Au1 Fe2 Pd6 in Fmmm, neutral hydrogen interstitial, supercell of 27 atoms by r2SCAN → largest shift of a host atom 0.076 Å
CdHg2Zn2Se5 in Imm2, (010) surface, 8.3 Å film by LDA → calculated band gap 0.9 eV
Al4 Co6 Cu1 Ni1 in I4/mmm by LDA → net magnetic moment 0.2 μB/atom
Hf3 N1 Zn3 in Fd-3m, yttrium-on-hafnium substitution, on 1 of 12 sublattice sites by r2SCAN → substitution energy 0.3 eV